| Crystal | Case | Functional | Remark | Result |
|---|---|---|---|---|
| O2/fluorinated MgO(111), 13.1 nm⁻² bridging F | adsorbed without dissociation, 1.09/nm² | r2SCAN+rVV10 | not checked against measurements | E_ads (negative for stable adsorption) -0.11 eV |
| initially bare α-Al2O3(0001), after replacing 2.9 O per nm² by S | reaction O(surface) + H2S(g) → S(surface) + H2O(g), 1.37 nm² supercell | RPBE//r2SCAN+rVV10 | not checked against measurements; a rebuilt layer, which a real surface needn't reach | mean energy change of the reaction on going from zero to this coverage 0.12 eV; mean ΔE_rxn from 0.7 nm⁻² up to this coverage -0.40 eV |